Calculated properties

the gas-phase dissociative ionization e⁻ + SnHCl3 → SnCl3 + H⁺ + 2 e⁻ by r2SCAN-D4//ωB97X-D3(BJ) (remark: not checked against measurements) → 0 K thermochemical threshold energy 16.38 eV
clean TiN(100), MoO2Cl2 adsorbed on a full inhibitor layer of ethanethiol (bound by EtSH → C2H5S* + ½ H2; 5.0 per nm²), less one molecule per cell,, 1.78 nm² cell by optB88-vdW//r2SCAN+rVV10 (remark: not checked against measurements; its electronic state is in doubt; the inhibitors move aside, over an unknown barrier) → non-dissociative adsorption energy (negative if bound) -2.75 eV
amorphous gallium-zinc oxide (1:1 Ga:Zn), Zn atom (bonded to 4 O at 1.92 to 2.05 Å) (the lower in coupling of 2 such), defect-free, quenched sample 1 by DFT (r2SCAN) (remark: such values missed their lab check; a learned potential made the glass) → ⁶⁷Zn NMR quadrupolar coupling parameter C_Q -19.5 MHz, asymmetry parameter η of the electric field gradient tensor 0.57
product complex of the gas-phase reaction HfCp2Cl2 + cyclo[NHSiH2NHSiH2] → Hf(cyclo[NSiH2NHSiH2])Cp2Cl + HCl, singlet; second reactant: a molecular model of a silazane ring of two Si; surface modeled: silicon nitride by ωB97X-D3(BJ) → overall charge on the first reactant's atoms by Hirshfeld (stockholder) partitioning 0.14 e
a-SiO2 with an OH site density of 4.1 sites/nm², reaction O-H* + HfCp(OMe)3 → O-Hf(C5H5)(OMe)2* + MeOH (HfCp(OMe)3 = (cyclopentadienyl)trimethoxohafnium) at a full inhibitor layer of bis(dimethylamino)dimethylsilane (bound by SiMe2(NMe2)2 + H* → SiC4H12N* + C2H7N; 2.1 per nm²), 1.45 nm² cell by r2SCAN+rVV10 (remark: one patch of a glass that a learned potential made; the slab has a lower form) → Bader partial charge on the reacting H atom in the transition-state structure 0.65 e, Bader partial charge on the reacting Hf atom in the transition-state structure 2.53 e
non-crystalline In–Ga–Zn oxide with [In]:[Ga]:[Zn] = 2:2:1, O atom (bonded to 3 In at 2.08 to 2.13 Å), defect-free, quenched sample 1 by HSE06 on r2SCAN geometries (remark: such values missed their lab check; a learned potential made the glass) → electric quadrupole coupling constant C_Q of the O-17 nucleus 5.50 MHz
amorphous InGaZnO4 (cooled at 270 K/ps), In atom (with a share of the trapped electrons; neighbours O at 2.17, 2.24, 2.25 and 2.55 Å; nearest metal In at 2.86 Å; 0.99 Å from the defect) at an O vacancy (charge 0; the missing O was bonded to 2 In and 1 Ga; nearest metals In at 1.0 Å, In at 2.2 Å, Ga at 2.9 Å, Ga at 3.4 Å and Zn at 3.7 Å) by HSE06 ΔSCF on r2SCAN geometries (remark: not checked against measurements; a learned potential made the glass; the structure isn't a minimum in HSE06) → XPS chemical shift ΔE_b of the In 3d level relative to its mean in the defect-free film -0.21 eV
amorphous gallium-zinc oxide (1:5 Ga:Zn), Zn atom (neighbours O at 1.89, 1.97 and 2.04 Å; nearest metal Ga at 2.61 Å; 2.54 Å from the defect) at an O vacancy holding one H (charge 0; as H on metal; the missing O was bonded to 2 Ga and 1 Zn; nearest metals Ga at 1.9 Å, Ga at 2.0 Å, Ga at 2.5 Å, Zn at 2.5 Å and Zn at 3.1 Å) by LAK on r2SCAN geometries (remark: not checked against measurements; a learned potential made the glass; the isotropic part lacks core polarization; this form is never the stable one in HSE06) → isotropic ⁶⁷Zn hyperfine coupling constant 97.0 MHz, principal ⁶⁷Zn hyperfine coupling constant of smallest magnitude 84.0 MHz, intermediate-magnitude principal value of the ⁶⁷Zn hyperfine tensor 97.0 MHz, largest-magnitude principal value of the ⁶⁷Zn hyperfine tensor 109 MHz